Computed values

When the added Co atom (originally bonded to 4 Cl) carrying 1 TMEDA (TMEDA = tetramethylethylenediamine) on CoCl₂(101̄4) surface with one added formula unit of CoCl₂ (1.49 nm² cell) is calculated with r2SCAN+rVV10, the Bader charge of the Co atom is 1.19 e, the total Bader charge of the ligands is 0.22 e, the outward displacement of the Co atom is 1.03 Å, the length of the Co atom's shortest bond to the surface is 2.27 Å and the number of the Co atom's remaining bonds to the surface is 3.
When the added Co atom (originally bonded to 3 Co) carrying 2 Cl and 2 NH3 on Co(0001) carrying one adatom (1.31 nm² cell) is calculated with r2SCAN+rVV10 (remark: a state may be metastable), the Bader charge of the Co atom is 0.69 e, the total Bader charge of the ligands is -1.10 e, the outward displacement of the Co atom is 0.28 Å, the length of the Co atom's shortest bond to the surface is 2.37 Å and the number of the Co atom's remaining bonds to the surface is 3.
When Co on C's site in 3C-SiC (space group F-43m) is calculated with r²SCAN, the Bader charge of the Co atom (defect charge +2) is -0.53 e and the Bader charge of the Co atom (defect charge +1) is -1.03 e.